Simulation summary

Formula & Space group & measured & Functional & Result \\
\hline
cubic stannic oxide (SnO$_2$) & Fd$\bar{3}$m, No. 227 & SnO2 (P42/mnm): Young's modulus = 230 GPa (typical, dense ceramic); SnO2 (rutile, P42/mnm): shear modulus = 101.67 GPa (298 K, Hill average from single-crystal constants, ultrasonic pulse) & GGA-PBE & arithmetic mean of the Voigt and Reuss shear moduli 14.33 GPa; Hill-averaged Young's modulus 40.42 GPa; elastic stiffness constant C$_{11}$ 84.26 GPa; elastic stiffness constant C$_{12}$ 70.93 GPa; elastic stiffness constant C$_{44}$ 23.76 GPa \\
TaP & I41md & - & LDA & arithmetic mean of the Voigt and Reuss shear moduli 123.5 GPa; Hill-averaged Young's modulus 313.7 GPa; elastic stiffness constant C$_{11}$ 381.7 GPa; elastic stiffness constant C$_{12}$ 189.3 GPa; elastic stiffness constant C$_{13}$ 151.4 GPa; elastic stiffness constant C$_{33}$ 313.3 GPa \\
Ba2TiNbO6 & P4/mmm & - & MACE-MPA-0 (machine-learned potential) & arithmetic mean of the Voigt and Reuss shear moduli 87.56 GPa; Hill-averaged Young's modulus 221.7 GPa; elastic stiffness constant C$_{11}$ 285.6 GPa; elastic stiffness constant C$_{12}$ 96.82 GPa; elastic stiffness constant C$_{13}$ 98.70 GPa; elastic stiffness constant C$_{33}$ 263.2 GPa \\
orthorhombic InGaAsBi & Pmm2, No. 25 & - & PET-MAD-S 1.6 (machine-learned potential) & arithmetic mean of the Voigt and Reuss shear moduli 24.14 GPa; Hill-averaged Young's modulus 61.75 GPa \\